Relaxed structures from a DFT study of interstitial O at the As core of the 30° Shockley partial in GaAs (F-43m)

They can include metastable forms and reference structures, such as a clean host or a free molecule. Learned potentials proposed many of the starting structures, and made any amorphous part.

The defect in the dipole's cell (As288Ga288O), relaxed in r2SCAN:
577
Lattice="21.4436 -19.6645 0.9696 20.3312 19.6645 -0.8532 0 0 16.0337" pbc="T T T"
As 12.492 9.407 -0.362
Ga 28.728 10.203 -0.272
As 17.195 6.131 -0.186
Ga 19.516 6.939 -0.151
Ga 26.458 6.929 -0.201
As 19.487 9.392 -0.162
As 26.427 9.379 -0.202
Ga 14.828 10.215 -0.233
Ga 21.804 10.202 -0.154
As 14.853 12.675 -0.204
Ga 17.26 3.68 -0.123
Ga 24.219 3.666 -0.098
As 24.151 6.117 -0.15
As 21.802 12.657 -0.115
Ga 17.184 13.487 -0.128
Ga 24.112 13.469 -0.141
As 24.13 15.925 -0.06
Ga 15.207 0.411 0.037
As 17.245 15.943 -0.04
Ga 19.572 16.777 -0.008
As 12.959 -0.46 0.116
Ga 26.861 -2.858 0.234
Ga 12.982 -2.921 0.278
As 31.642 -3.585 0.394
Ga 10.731 -6.308 0.47
Ga 31.622 -6.066 0.494
As 10.751 -3.897 0.465
As 8.402 -7.035 0.623
Ga 6.099 -2.928 0.766
Ga 33.999 -2.806 0.862
As 6.115 -0.458 1.01
Ga 3.891 0.444 0.987
As 41.224 -0.424 1.102
Ga 38.934 0.413 1.16
As 4.218 2.887 1.207
As 34.163 -0.364 1.28
Ga 6.577 3.698 1.281
As 6.635 6.152 1.374
Ga 34.488 3.748 1.507
As 34.526 6.191 1.537
Ga 8.982 6.933 1.555
Ga 11.328 10.256 1.616
As 11.428 2.807 1.68
As 32.19 2.996 1.677
As 13.689 6.131 1.718
Ga 29.912 6.986 1.679
As 29.897 9.423 1.707
As 9.585 -0.63 1.781
Ga 13.745 3.674 1.792
As 27.623 6.13 1.794
Ga 16.018 6.946 1.803
As 16 9.402 1.784
As 22.962 9.386 1.846
Ga 18.326 10.212 1.84
Ga 25.271 10.196 1.81
As 25.263 12.648 1.845
As 18.435 2.857 1.904
As 25.383 2.853 1.91
Ga 20.747 3.67 1.917
Ga 27.681 3.675 1.852
As 20.681 6.122 1.861
Ga 22.994 6.933 1.854
As 18.338 12.668 1.878
Ga 20.657 13.485 1.9
As 23.222 -0.421 2.042
As 30.043 -0.408 1.954
Ga 25.522 0.401 2.006
As 20.705 15.941 1.986
Ga 23.02 16.774 1.971
As 16.282 -0.417 2.094
Ga 11.77 0.391 2.058
Ga 18.579 0.408 2.057
As 18.729 -16.788 2.21
Ga 21.04 -15.957 2.177
As 21.043 -3.685 2.184
Ga 16.41 -2.87 2.207
Ga 23.355 -2.871 2.187
As 21.106 -13.502 2.25
Ga 16.497 -12.669 2.312
Ga 23.425 -12.68 2.261
As 16.501 -10.219 2.333
As 23.448 -10.225 2.287
Ga 18.81 -9.405 2.288
Ga 25.774 -9.414 2.329
As 18.789 -6.953 2.269
As 25.767 -6.957 2.303
Ga 14.159 -6.161 2.347
Ga 21.1 -6.137 2.252
As 14.119 -3.708 2.295
As 28.052 -3.679 2.282
Ga 30.372 -2.82 2.32
Ga 28.092 -6.134 2.375
Ga 9.56 -3.022 2.407
Ga 32.17 0.655 2.377
As 30.449 -10.256 2.482
Ga 11.879 -9.447 2.466
As 11.867 -7.006 2.491
As 32.792 -6.933 2.535
Ga 7.238 -6.217 2.635
As 7.259 -3.775 2.705
Ga 35.134 -6.149 2.758
As 35.187 -3.691 2.845
Ga 7.515 0.409 2.822
Ga 37.542 -2.888 2.942
As 2.811 -0.424 2.987
Ga 0.533 0.423 3.045
As 37.79 -0.435 3.148
Ga 35.507 0.368 3.245
As 7.8 2.832 3.269
As 35.615 2.857 3.461
Ga 10.176 3.592 3.607
As 10.166 6.076 3.591
Ga 33.379 6.989 3.563
As 12.495 9.409 3.647
Ga 31.085 3.845 3.695
As 31.052 6.259 3.688
Ga 12.495 6.935 3.696
Ga 28.739 10.216 3.729
As 14.933 2.855 3.838
As 28.842 2.859 3.844
As 17.193 6.127 3.823
Ga 26.466 6.945 3.804
As 19.491 9.394 3.846
As 26.433 9.396 3.804
Ga 14.827 10.222 3.776
As 14.846 12.684 3.807
As 21.92 2.853 3.931
Ga 17.258 3.673 3.889
Ga 24.222 3.669 3.908
As 24.161 6.123 3.856
Ga 19.515 6.939 3.858
Ga 21.809 10.209 3.854
As 21.817 12.666 3.89
Ga 17.178 13.489 3.885
Ga 24.131 13.485 3.866
As 24.181 15.945 3.941
Ga 22.066 0.402 4.036
Ga 28.914 0.379 3.98
As 17.231 15.944 3.978
Ga 19.558 16.775 4.002
As 19.773 -0.417 4.051
As 26.628 -0.422 4.055
Ga 15.075 0.411 4.069
As 22.18 -16.781 4.176
Ga 17.576 -15.962 4.232
Ga 24.509 -15.95 4.187
As 17.578 -3.69 4.209
As 24.53 -3.691 4.215
Ga 19.879 -2.868 4.178
As 12.76 -0.441 4.165
As 17.638 -13.504 4.298
As 24.582 -13.495 4.268
Ga 19.948 -12.682 4.263
Ga 26.913 -12.68 4.335
As 19.964 -10.225 4.289
Ga 22.28 -9.408 4.287
As 15.329 -6.964 4.338
As 22.264 -6.954 4.267
Ga 17.632 -6.142 4.275
Ga 24.585 -6.143 4.29
Ga 12.949 -2.892 4.29
Ga 26.848 -2.866 4.251
As 13.05 -10.24 4.441
As 26.949 -10.219 4.35
Ga 15.349 -9.412 4.35
As 29.297 -6.932 4.407
As 31.658 -3.582 4.399
Ga 29.284 -9.404 4.458
Ga 10.679 -6.158 4.483
Ga 31.628 -6.065 4.5
As 10.65 -3.685 4.486
As 8.389 -7.002 4.622
Ga 6.171 -2.909 4.75
Ga 34.038 -2.844 4.856
As 6.404 -0.443 4.852
Ga 4.083 0.42 4.939
Ga 32.256 0.649 4.861
As 41.144 -0.424 5.138
Ga 38.859 0.416 5.208
As 4.25 2.876 5.202
As 34.379 -0.431 5.275
Ga 6.6 3.679 5.266
As 6.647 6.141 5.366
Ga 34.51 3.753 5.486
As 34.535 6.194 5.546
As 32.229 2.973 5.642
Ga 8.988 6.933 5.555
Ga 11.328 10.259 5.623
As 11.399 2.794 5.704
As 13.683 6.12 5.73
Ga 29.903 7.006 5.718
As 29.89 9.444 5.728
Ga 13.733 3.658 5.808
Ga 27.672 3.682 5.83
As 27.618 6.138 5.803
Ga 16.014 6.94 5.811
As 16 9.398 5.79
Ga 18.327 10.21 5.846
Ga 25.271 10.197 5.819
As 30.243 -0.351 5.948
As 18.444 2.859 5.911
As 25.376 2.855 5.919
Ga 20.754 3.672 5.924
As 20.685 6.124 5.868
Ga 22.997 6.934 5.859
As 22.962 9.387 5.854
As 25.259 12.647 5.858
As 18.343 12.666 5.881
Ga 20.663 13.487 5.902
As 16.323 -0.42 6.039
Ga 18.609 0.41 6.029
Ga 25.484 0.401 6.046
As 20.717 15.943 5.981
Ga 23.032 16.783 5.96
As 23.194 -0.423 6.071
As 18.713 -16.785 6.223
Ga 21.028 -15.953 6.189
As 21.039 -3.685 6.199
Ga 16.414 -2.872 6.203
Ga 23.351 -2.872 6.2
Ga 11.662 0.389 6.219
As 21.099 -13.497 6.261
Ga 16.503 -12.665 6.319
Ga 23.418 -12.672 6.269
As 16.504 -10.216 6.347
As 23.448 -10.217 6.294
Ga 18.811 -9.403 6.3
Ga 25.774 -9.399 6.339
As 18.787 -6.951 6.284
As 25.774 -6.943 6.311
Ga 14.162 -6.162 6.344
Ga 21.098 -6.137 6.265
As 14.122 -3.71 6.28
As 28.075 -3.658 6.287
Ga 30.4 -2.783 6.319
Ga 11.877 -9.444 6.446
As 11.866 -7.003 6.442
Ga 28.104 -6.119 6.382
As 30.451 -10.256 6.487
As 32.789 -6.93 6.545
Ga 7.231 -6.214 6.649
Ga 9.539 -3.031 6.599
As 7.233 -3.774 6.742
Ga 35.129 -6.146 6.777
As 35.173 -3.688 6.88
As 2.87 -0.414 6.917
Ga 7.361 0.428 6.946
Ga 37.523 -2.877 6.961
Ga 0.58 0.423 6.996
As 9.555 -0.622 7.135
As 37.7 -0.418 7.205
Ga 35.407 0.445 7.336
As 7.767 2.852 7.289
As 35.599 2.903 7.483
Ga 10.159 3.605 7.625
As 10.158 6.085 7.6
Ga 33.372 6.995 7.57
Ga 31.087 3.727 7.678
As 31.071 6.18 7.682
Ga 12.492 6.938 7.704
As 12.495 9.411 7.654
Ga 28.722 10.234 7.744
As 14.957 2.859 7.844
As 28.814 2.884 7.841
As 17.201 6.137 7.831
Ga 26.459 6.936 7.815
As 26.428 9.388 7.813
Ga 14.83 10.218 7.783
As 14.855 12.678 7.811
Ga 29.001 0.44 7.913
As 21.915 2.851 7.943
Ga 17.268 3.687 7.894
Ga 24.22 3.67 7.919
As 24.153 6.122 7.866
Ga 19.521 6.944 7.865
As 19.491 9.397 7.855
Ga 21.808 10.208 7.863
As 21.807 12.663 7.9
Ga 17.186 13.488 7.887
Ga 24.117 13.478 7.875
As 24.142 15.935 7.948
As 26.701 -0.41 8.032
Ga 15.245 0.42 8.045
As 17.249 15.944 7.973
Ga 19.578 16.777 8.002
As 13.009 -0.451 8.111
As 19.727 -0.415 8.076
Ga 22.028 0.399 8.059
As 22.19 -16.781 8.172
Ga 17.576 -15.957 8.248
Ga 24.518 -15.949 8.178
As 17.562 -3.684 8.222
As 24.541 -3.683 8.223
Ga 19.867 -2.866 8.19
As 17.638 -13.499 8.31
As 24.586 -13.494 8.264
Ga 19.947 -12.679 8.274
Ga 26.918 -12.681 8.326
As 19.968 -10.223 8.299
Ga 22.283 -9.404 8.296
As 22.271 -6.95 8.275
Ga 17.619 -6.138 8.286
Ga 24.592 -6.137 8.3
Ga 12.984 -2.913 8.295
Ga 26.861 -2.857 8.252
As 26.95 -10.221 8.352
Ga 15.338 -9.41 8.36
As 15.313 -6.958 8.351
As 29.294 -6.933 8.416
As 31.643 -3.583 8.411
As 13.029 -10.22 8.451
Ga 29.284 -9.406 8.463
Ga 10.728 -6.295 8.489
Ga 31.623 -6.064 8.51
As 10.749 -3.885 8.499
As 8.388 -6.994 8.636
Ga 6.104 -2.889 8.764
Ga 33.999 -2.806 8.879
As 6.154 -0.418 8.881
Ga 3.916 0.458 8.972
As 41.217 -0.423 9.116
Ga 38.93 0.414 9.178
As 4.221 2.899 9.216
As 34.163 -0.365 9.299
Ga 6.579 3.716 9.269
As 6.636 6.166 9.375
Ga 34.489 3.748 9.525
As 9.68 -0.607 9.6
As 34.527 6.19 9.555
Ga 8.986 6.937 9.567
Ga 11.33 10.259 9.631
As 11.44 2.82 9.693
As 32.191 2.994 9.694
As 13.695 6.139 9.733
Ga 29.91 6.995 9.693
As 29.893 9.435 9.718
Ga 13.753 3.685 9.807
As 27.623 6.134 9.81
Ga 16.022 6.95 9.819
As 16.002 9.405 9.801
Ga 25.274 10.203 9.826
As 18.435 2.858 9.923
As 25.384 2.855 9.927
Ga 20.748 3.671 9.935
Ga 27.681 3.678 9.868
As 20.682 6.123 9.878
Ga 22.995 6.936 9.871
As 22.964 9.389 9.863
Ga 18.327 10.214 9.856
As 18.338 12.67 9.894
As 25.265 12.656 9.861
Ga 20.658 13.485 9.914
As 30.043 -0.408 9.971
Ga 11.825 0.409 10.041
Ga 25.521 0.402 10.024
As 20.706 15.942 9.998
Ga 23.023 16.77 9.978
As 16.279 -0.412 10.12
As 23.221 -0.42 10.062
Ga 18.578 0.41 10.081
As 18.728 -16.787 10.226
Ga 21.039 -15.955 10.191
As 21.043 -3.684 10.202
Ga 16.408 -2.865 10.226
Ga 23.356 -2.87 10.206
As 21.105 -13.5 10.266
Ga 16.498 -12.668 10.329
Ga 23.423 -12.675 10.272
As 23.448 -10.221 10.302
Ga 18.811 -9.404 10.306
Ga 25.774 -9.412 10.348
As 18.789 -6.952 10.287
As 25.767 -6.956 10.321
Ga 21.101 -6.136 10.27
As 14.114 -3.699 10.316
As 28.052 -3.678 10.299
Ga 30.373 -2.82 10.337
As 16.502 -10.218 10.351
Ga 14.154 -6.154 10.366
Ga 28.093 -6.133 10.393
Ga 9.532 -2.953 10.421
Ga 32.17 0.654 10.395
As 30.451 -10.252 10.496
Ga 11.876 -9.436 10.486
As 11.859 -6.992 10.514
Ga 7.709 0.501 10.542
As 32.794 -6.93 10.551
Ga 7.23 -6.163 10.656
As 7.231 -3.708 10.743
Ga 35.136 -6.147 10.774
As 35.19 -3.69 10.861
Ga 37.546 -2.889 10.957
As 2.829 -0.423 10.969
Ga 0.544 0.422 11.047
As 37.793 -0.435 11.167
Ga 35.509 0.367 11.264
As 7.797 2.86 11.251
As 35.617 2.856 11.478
Ga 10.171 3.6 11.614
As 10.17 6.082 11.604
Ga 33.379 6.99 11.579
Ga 31.085 3.846 11.709
As 31.051 6.261 11.7
Ga 12.497 6.939 11.712
As 12.496 9.411 11.664
Ga 28.737 10.225 11.74
As 17.188 6.123 11.841
Ga 26.466 6.947 11.82
As 26.433 9.398 11.82
Ga 14.828 10.224 11.793
As 14.847 12.685 11.824
As 14.925 2.855 11.857
As 21.919 2.853 11.949
As 28.842 2.86 11.86
Ga 17.252 3.67 11.908
Ga 24.221 3.669 11.925
As 24.161 6.123 11.873
Ga 19.509 6.932 11.875
As 19.482 9.385 11.863
Ga 21.798 10.193 11.872
As 21.796 12.644 11.908
Ga 24.105 13.444 11.884
Ga 17.179 13.49 11.901
Ga 28.914 0.38 11.996
As 17.233 15.945 11.994
As 24.114 15.893 11.968
Ga 19.561 16.776 12.017
O 7.69 -0.46 12.096
As 19.768 -0.417 12.075
As 26.629 -0.422 12.072
Ga 15.051 0.41 12.093
Ga 22.062 0.402 12.056
As 22.182 -16.78 12.188
Ga 17.578 -15.963 12.249
Ga 24.505 -15.934 12.189
As 17.576 -3.689 12.227
As 24.531 -3.692 12.233
Ga 19.878 -2.868 12.196
As 12.723 -0.431 12.193
As 17.64 -13.504 12.316
As 24.581 -13.484 12.279
Ga 19.949 -12.683 12.28
Ga 26.918 -12.684 12.348
As 19.965 -10.226 12.307
Ga 22.281 -9.408 12.304
As 22.265 -6.955 12.284
Ga 17.63 -6.14 12.292
Ga 24.586 -6.144 12.309
Ga 12.934 -2.88 12.307
Ga 26.849 -2.866 12.268
As 26.952 -10.222 12.367
Ga 15.349 -9.41 12.367
As 15.327 -6.962 12.353
As 29.299 -6.932 12.423
As 31.66 -3.582 12.416
As 13.049 -10.239 12.456
Ga 29.286 -9.405 12.474
Ga 10.666 -6.124 12.502
Ga 31.629 -6.065 12.517
As 10.624 -3.639 12.504
As 8.383 -6.991 12.631
Ga 6.09 -3.018 12.844
Ga 34.04 -2.844 12.872
Ga 4.054 0.465 12.914
Ga 32.256 0.649 12.879
As 41.162 -0.424 13.149
As 6.285 -0.582 13.181
Ga 38.871 0.415 13.223
As 4.235 2.901 13.211
As 34.38 -0.431 13.293
Ga 6.596 3.657 13.279
As 6.65 6.126 13.38
Ga 34.511 3.752 13.502
As 34.535 6.193 13.561
Ga 8.988 6.929 13.57
Ga 11.328 10.257 13.64
As 11.374 2.79 13.723
As 32.229 2.974 13.657
As 13.675 6.114 13.748
Ga 29.904 7.004 13.729
As 29.889 9.44 13.736
Ga 13.717 3.649 13.826
Ga 27.672 3.682 13.846
As 27.618 6.137 13.818
Ga 16.008 6.935 13.829
As 15.995 9.394 13.807
Ga 25.267 10.186 13.839
As 18.438 2.856 13.929
As 25.376 2.854 13.936
Ga 20.75 3.668 13.942
As 20.681 6.119 13.885
Ga 22.994 6.928 13.877
As 22.957 9.379 13.872
Ga 18.323 10.205 13.864
As 25.254 12.633 13.878
As 18.338 12.662 13.9
Ga 20.657 13.482 13.922
As 30.244 -0.351 13.965
As 20.704 15.941 14.005
Ga 23.016 16.778 13.99
As 16.3 -0.421 14.064
As 23.194 -0.424 14.088
Ga 18.592 0.407 14.05
Ga 25.484 0.401 14.062
As 18.717 -16.786 14.239
Ga 21.032 -15.955 14.205
As 21.04 -3.687 14.216
Ga 16.408 -2.873 14.218
Ga 23.351 -2.873 14.217
As 21.102 -13.5 14.278
Ga 16.504 -12.666 14.335
Ga 23.42 -12.673 14.287
As 23.45 -10.218 14.312
Ga 18.812 -9.404 14.316
As 18.787 -6.952 14.3
As 25.776 -6.947 14.329
Ga 21.099 -6.139 14.282
As 14.115 -3.708 14.292
As 28.075 -3.659 14.304
Ga 30.401 -2.784 14.335
Ga 11.599 0.386 14.271
As 16.504 -10.217 14.363
Ga 25.777 -9.405 14.358
As 11.861 -6.998 14.448
Ga 14.159 -6.16 14.358
Ga 28.104 -6.12 14.399
As 30.45 -10.259 14.504
Ga 11.875 -9.441 14.457
As 32.789 -6.932 14.562
Ga 9.509 -3 14.634
Ga 7.237 -6.257 14.682
Ga 35.129 -6.146 14.795
As 7.234 -3.83 14.794
As 35.174 -3.688 14.897
As 2.894 -0.416 14.926
Ga 37.525 -2.877 14.978
Ga 0.593 0.417 15.014
As 37.707 -0.418 15.22
Ga 7.301 0.436 15.16
As 9.487 -0.61 15.288
As 7.746 2.855 15.326
Ga 35.411 0.445 15.352
As 35.6 2.903 15.499
As 10.152 6.081 15.62
Ga 33.372 6.993 15.584
Ga 10.146 3.601 15.651
Ga 31.086 3.727 15.694
As 31.07 6.179 15.697
Ga 12.487 6.933 15.722
Ga 29.001 0.44 15.929
As 14.946 2.851 15.861
As 28.814 2.884 15.857
As 26.701 -0.411 16.048
As 21.914 2.849 15.959
As 19.726 -0.417 16.089
Ga 22.027 0.397 16.073
As 22.192 -16.785 16.191
Ga 24.516 -15.948 16.205
As 17.561 -3.686 16.236
As 24.541 -3.685 16.239
Ga 19.865 -2.868 16.205
Ga 17.579 -15.958 16.265
As 17.638 -13.5 16.327
As 24.587 -13.495 16.285
Ga 19.949 -12.681 16.291
Ga 26.924 -12.698 16.347
As 19.968 -10.225 16.316
Ga 22.284 -9.407 16.314
As 22.271 -6.952 16.292
Ga 17.619 -6.14 16.301
Ga 24.592 -6.139 16.316
As 26.952 -10.232 16.371
Ga 15.337 -9.412 16.375
As 15.312 -6.96 16.363
As 29.294 -6.935 16.433
As 13.028 -10.222 16.461
Ga 29.284 -9.409 16.481
